Calculated properties

[DFT (PBEsol)] NaLi2LaP2 (P-3m1): me* = 0.41 m_0
[DFT (LDA)] KPH2 (Imm2): me* = 0.32 m_0
[WC] Sc2CaSnO6 (R3, No. 146): me* = 0.56 m_0
[DFT (PBEsol)] Sr2PdTeO6 (C2/m): me* = 2.81 m_0
[rVV10] TlIn3H4Te4 (P1, No. 1): me* = 0.30 m_0
[DFT (PBEsol)] Be2Zn2STe3 (Pmm2): me* = 0.31 m_0
[DFT (PBEsol)] MgCd5Se2Te4 (P3m1): me* = 0.07 m_0
[DFT (r2SCAN)] ordered Cd0.25Zn0.75S0.75Te0.25 (P3m1, No. 156): me* = 0.16 m_0